cubic ordered Mg0.125Zn0.875Se in #216, interstitial nitrogen, chemically ordered alloy, elemental reservoirs (Δμi = 0 for all species) by HSE06 (remark: a lower state may be missing; not checked against measurements) → midgap formation energy 3.68 eV, ground-state defect charge for EF − EV = Eg/2 0.00 e, defect formation energy at the valence band maximum (q = +1) 3.06 eV, defect formation energy at the valence band maximum (q = 0) 3.68 eV, defect formation energy at the valence band maximum (q = -1) 5.37 eV